Computed values

[hybrid DFT (HSE06)] ordered Mg₀.₁₂₅Zn₀.₈₇₅Se (F4̄3m, No. 216), Na_{Mg} center, an ordered alloy (remark: this charge state isn't settled): distance between Na and its nearest neighbor Se in the +1 charge state = 2.55 angstrom, displacement of Na from the lattice site in charge state +1 = 0.72 angstrom